First-principles data

diamond cubic elemental silicon, Sn–Zn complex (SnSi–ZnSi), charge -1, spin 1/2, about C3v symmetry, nucleus: Si with 4 Si at 2.35 to 2.36 Å, 5.89 Å from the atom with the most spin, mean of 3 alike / HSE06 / net spin within the atom's Voronoi cell: 0.030 electrons / local s-channel spin population (PAW-sphere projection): 0.002 electrons / l = 1 component of the spin population in the atom's PAW sphere: 0.011 electrons / Nd↑ − Nd↓ in the atom's PAW sphere: 0.001 electrons